Computed values

Task: estimate the HSE06 ΔSCF on r2SCAN+rVV10 geometries result for a surface Hf atom (bonded to 4 O and 2 F, and to F of the adsorbate; 1.0 Å below the adsorbate-free surface's top heavy atom) beside intact adsorbed MoF6 on fluorinated (001)-oriented m-HfO2 slab with 7.6 bridge-bonded F atoms per nm² (at a coverage of 0.95/nm²) (remark: its lab check passed, but had no case like this; one of several forms of this termination; the surface is metastable, as it has a lower form; partly dissociated, with a bond stretched by over 18%; its calibration, in a metal, may not carry over; at best metastable, as a reacted form is lower; less sure for a transition metal in a compound).
Answer: Hf 4f7/2 binding energy (referenced to the vacuum level of the adsorbate-free surface, calibrated to one measured line) 23.58 eV

Task: estimate the r2SCAN result for Hf0.5Zr0.5O2:(Zn,W) in the polar Pca2₁ phase, on 6.25% and 6.25% of cation sites respectively (σ = 0, Hf14Zr14Zn2W2O64 SQS (one configuration), monodomain, direction 1 = longest axis, direction 3 = +P defined from the fluorite structure) (remark: not checked against measurements).
Answer: d33 -1.8 pm/V, d31 -7.9 pm/V, d32 -1.9 pm/V, d15 -5.6 pm/V, d24 8.1 pm/V and effective piezoelectric coefficient d33,f of a clamped film along c -4.22 pm/V

Q: What does r2SCAN+rVV10 give for the reaction Ta-N + NH3 → Ta-NH2 + H-N of one molecule with one Ta-N bond in Ta3N5 (amorphous) (product state at one 1.97 Å bond chosen for a low-energy transition state, attacked Ta bonded to 5 N, leaving N bonded to 3 Ta at 100° and 135° to that bond) (remark: a learned potential made the glass; other bonds change too; the attacked bond doesn't fully break)?
A: The interatomic distance from the attacked Ta center to the leaving-group N is 2.14 Å, the Ta–N_mol distance at the attacked Ta is 2.21 Å, the d(N_molecule–H_transferred) is 2.18 Å and the distance d(N–H) between the leaving and transferred atoms is 1.03 Å.

Q: What does HSE06 give for Y on Al's site next to interstitial N in wurtzite AlN (space group P63mc) (in its lowest form at each charge) (remark: not checked against measurements)?
A: The relaxation volume ΔV_rel of the +1 charge state, Fermi energy at the valence band edge is 22.6 Å³, the relaxation volume ΔV_rel of the +1 charge state, Fermi energy at the conduction band edge is 29.6 Å³, the biaxial strain coefficient of the formation energy ((001) plane, tensile strain positive) in charge state +1, Fermi energy at the valence-band maximum is -509 meV/%, the strain derivative of the defect formation energy for uniaxial stress along [100] (tensile strain positive), charge state +1, E_F at the VBM, minimum over defect orientations is -223 meV/% and the max. dE_f/dε over orientations (uniaxial stress ∥ [100], tensile ε > 0, q = +1, E_F = E_VBM) is -127 meV/%.